Calculated properties

Q: What does DFT-PBEsol give for HfSe8Sn3 [R-3m, #166]?
A: The calculated E_gap is 0.00 eV.

Task: estimate the HSE06@PBE result for a 2D sheet of molybdenum diselenide.
Answer: calculated E_gap 2.11 eV

Task: estimate the DFT-r2SCAN result for AlS2Se2V [Pm, #6] (superlattice with 1/1 periodicity).
Answer: calculated E_gap 0.00 eV

Task: estimate the PBE+D4 result for AuLiMg2 [Fm-3m, #225] (superlattice with 1/1 periodicity).
Answer: calculated E_gap 0.00 eV

Q: What does GLLB-SC give for AlGaIn2N4 [I-4, #82] (superlattice with 3/3 periodicity)?
A: The calculated E_gap is 1.76 eV.

Q: What does DFT-PBE give for NiAgCu2Al2 [P4mm] (2 + 2 superlattice)?
A: The calculated E_gap is 0.00 eV.

Task: estimate the HSE06@PBE result for H2Cd2O2BrCl [P3m1] (2 + 2 superlattice).
Answer: calculated E_gap 2.78 eV

Q: What does DFT-HSE06 give for a 2D sheet of vanadium ditelluride?
A: The calculated E_gap is 0.64 eV.

Task: estimate the DFT-PBE result for Ge2PbSi [P3m1, #156].
Answer: calculated E_gap 0.00 eV

Q: What does PBE0@PBE give for I2SSb2Te [Pmn21, #31]?
A: The calculated E_gap is 2.07 eV.

Task: estimate the r2SCAN+rVV10 result for a sheet of SnS2 (two layers, turned 180°, S over Sn).
Answer: calculated E_gap 1.75 eV

Q: What does HSE06@PBE give for LiNaSb2Se4 [Pmm2, #25] (superlattice with 1/1 periodicity) (remark: doubtful: differences from other cells or methods may come from unequal k-meshes, smearings or other settings)?
A: The calculated E_gap is 0.49 eV.